First-principles data

| compound | space group | theory | remark | excess enthalpy over a mechanical mixture of P-6m2 MgZnO$_{2}$ and P-6m2 MgZnSe$_{2}$ [meV atom⁻¹] |
|---|---|---|---|---|
| Mg3Zn3Se5O | R32 | DFT-r2SCAN | doubtful: the cell and its end members may not have kept one structure | 123.4 |
| Zn$_{3}$Mg$_{3}$SeO$_{5}$ | #155 | MACE-MPA-0+D3(BJ) (machine-learned potential) | doubtful: the cell and its end members may not have kept one structure | 152.3 |